Crystal; Space group; Theory; Mean atomic volume [Å³ per atom]
Sr3Pt4As4; Pmmm; r²SCAN; 21.6
TiV2N; P4/nmm; r²SCAN; 11.8
Te2Se; P63mc; r2SCAN+rVV10; 30.6
Mg2Ge3O8; C2/m; r²SCAN; 10.3